According to r2SCAN, monoclinic NpAgO4 (P2_1/c, no. 14) has a distance to the next conduction band of 0.00 eV, a hole mass of 3.0 m_e, a hole density of states mass of 6.6 m_e, an effective density of valence states at 300 K of 4.2e+20 per cm³ and a distance to the next valence band of 0.13 eV.
At the r2SCAN level, trigonal CeTlNaF6 (P-31c, no. 163) shows a distance to the next conduction band of 0.00 eV, a hole mass of 6.8 m_e, a hole density of states mass of 6.3 m_e, an effective density of valence states at 300 K of 4e+20 per cm³ and a distance to the next valence band of 0.00 eV.